formula & space group & system & method & result \\
\hline
NaBTiO4 & I-4, #82 & In_B center, substitution level 1/5 & PET-OMat-S (machine-learned potential) & substitution energy 3.29 eV \\
CuGa2Te4 (101) surface & I-42m, #121 & 15.5 Å slab & r2SCAN & DOS near E_F (about ±0.2 eV) 0.566 states/eV per atom \\
Hf4GaAsN2 & P-6m2, #187 & - & PBEsol & volume per atom 15.0 Å3/atom \\
Hf6CoIn2 & P-62m & - & PBEsol & E_f -0.25 eV per atom \\